{"formula": "ordered Ta0.5Nb0.5SSe", "case": "2D form, -0.8% equibiaxial in-plane strain", "xc": "DFT-PBE", "E_vac − EF [eV]": 4.93}
{"formula": "HfTaSe4", "case": "sheet, -1% biaxial strain in its plane", "xc": "DFT-PBE", "E_vac − EF [eV]": 4.86}